Simulation summary

[unimolecular rate theory on ωB97M-V//PBE0-D3(BJ)] gaseous Ru(tmm)(CO)3, 10 Pa in 100 Pa of N2, tmm: trimethylenemethane (remark: this method missed its lab check on main-group rates): common logarithm of the upper bound to the total one-step unimolecular thermal decomposition rate in s⁻¹ at 100 °C = -6.2, common logarithm of the upper bound to the total one-step unimolecular thermal decomposition rate in s⁻¹ at 200 °C = -0.9, common logarithm of the upper bound to the total one-step unimolecular thermal decomposition rate in s⁻¹ at 300 °C = 2.4, common logarithm of the upper bound to the total one-step unimolecular thermal decomposition rate in s⁻¹ at 400 °C = 4.6, lower bound on decomposition temperature T_dec, defined by a total one-step unimolecular rate of 0.01 s⁻¹ = 175 °C
[unimolecular rate theory on CCSD(T)//PBE0-D3(BJ)] gaseous Ni(CO)4, 10 Pa in 100 Pa of N2 (remark: the same calculation in ωB97M-V missed its lab check on main-group rates; the program warned about an electronic state): common logarithm of the upper bound to the total one-step unimolecular thermal decomposition rate in s⁻¹ at 100 °C = -0.1, common logarithm of the upper bound to the total one-step unimolecular thermal decomposition rate in s⁻¹ at 200 °C = 2.6, common logarithm of the upper bound to the total one-step unimolecular thermal decomposition rate in s⁻¹ at 300 °C = 4.2, common logarithm of the upper bound to the total one-step unimolecular thermal decomposition rate in s⁻¹ at 400 °C = 5.1, lower bound on decomposition temperature T_dec, defined by a total one-step unimolecular rate of 0.01 s⁻¹ = 55 °C
[unimolecular rate theory on PBE0-D3(BJ)] gaseous AlI, 10 Pa in 100 Pa of N2 (remark: the same calculation in ωB97M-V missed its lab check on main-group rates): common logarithm of the upper bound to the total one-step unimolecular thermal decomposition rate in s⁻¹ at 100 °C = -42.1, common logarithm of the upper bound to the total one-step unimolecular thermal decomposition rate in s⁻¹ at 200 °C = -31.8, common logarithm of the upper bound to the total one-step unimolecular thermal decomposition rate in s⁻¹ at 300 °C = -25.1, common logarithm of the upper bound to the total one-step unimolecular thermal decomposition rate in s⁻¹ at 400 °C = -20.4
[unimolecular rate theory on ωB97M-V//PBE0-D3(BJ)] gaseous Al(CH3)Br2, 10 Pa in 100 Pa of N2 (remark: this method missed its lab check on main-group rates): common logarithm of the upper bound to the total one-step unimolecular thermal decomposition rate in s⁻¹ at 100 °C = -30.9, common logarithm of the upper bound to the total one-step unimolecular thermal decomposition rate in s⁻¹ at 200 °C = -20.7, common logarithm of the upper bound to the total one-step unimolecular thermal decomposition rate in s⁻¹ at 300 °C = -14.2, common logarithm of the upper bound to the total one-step unimolecular thermal decomposition rate in s⁻¹ at 400 °C = -9.8, lower bound on decomposition temperature T_dec, defined by a total one-step unimolecular rate of 0.01 s⁻¹ = 735 °C
[unimolecular rate theory on ωB97M(2)//PBE0-D3(BJ)] gaseous Ir(C2H4)2Cp, 10 Pa in 100 Pa of N2 (remark: the same calculation in ωB97M-V missed its lab check on main-group rates): common logarithm of the upper bound to the total one-step unimolecular thermal decomposition rate in s⁻¹ at 100 °C = -11.7, common logarithm of the upper bound to the total one-step unimolecular thermal decomposition rate in s⁻¹ at 200 °C = -5.3, common logarithm of the upper bound to the total one-step unimolecular thermal decomposition rate in s⁻¹ at 300 °C = -1.2, common logarithm of the upper bound to the total one-step unimolecular thermal decomposition rate in s⁻¹ at 400 °C = 1.8, lower bound on decomposition temperature T_dec, defined by a total one-step unimolecular rate of 0.01 s⁻¹ = 275 °C
[unimolecular rate theory on CCSD(T)//PBE0-D3(BJ)] gaseous C2H6, 10 Pa in 100 Pa of N2 (remark: the same calculation in ωB97M-V missed its lab check on main-group rates; faster routes may be missing): common logarithm of the upper bound to the total one-step unimolecular thermal decomposition rate in s⁻¹ at 100 °C = -34.4, common logarithm of the upper bound to the total one-step unimolecular thermal decomposition rate in s⁻¹ at 200 °C = -23.7, common logarithm of the upper bound to the total one-step unimolecular thermal decomposition rate in s⁻¹ at 300 °C = -16.8, common logarithm of the upper bound to the total one-step unimolecular thermal decomposition rate in s⁻¹ at 400 °C = -12.0
[unimolecular rate theory on ωB97M(2)//PBE0-D3(BJ)] gaseous CF2O, 10 Pa in 100 Pa of N2 (remark: the same calculation in ωB97M-V missed its lab check on main-group rates): common logarithm of the upper bound to the total one-step unimolecular thermal decomposition rate in s⁻¹ at 100 °C = -57.2, common logarithm of the upper bound to the total one-step unimolecular thermal decomposition rate in s⁻¹ at 200 °C = -42.5, common logarithm of the upper bound to the total one-step unimolecular thermal decomposition rate in s⁻¹ at 300 °C = -33.0, common logarithm of the upper bound to the total one-step unimolecular thermal decomposition rate in s⁻¹ at 400 °C = -26.3
[unimolecular rate theory on PBE0-D3(BJ)] gaseous AlCl3, 10 Pa in 100 Pa of N2 (remark: the same calculation in ωB97M-V missed its lab check on main-group rates; faster routes may be missing): common logarithm of the upper bound to the total one-step unimolecular thermal decomposition rate in s⁻¹ at 100 °C = -54.1, common logarithm of the upper bound to the total one-step unimolecular thermal decomposition rate in s⁻¹ at 200 °C = -38.6, common logarithm of the upper bound to the total one-step unimolecular thermal decomposition rate in s⁻¹ at 300 °C = -28.8, common logarithm of the upper bound to the total one-step unimolecular thermal decomposition rate in s⁻¹ at 400 °C = -22.6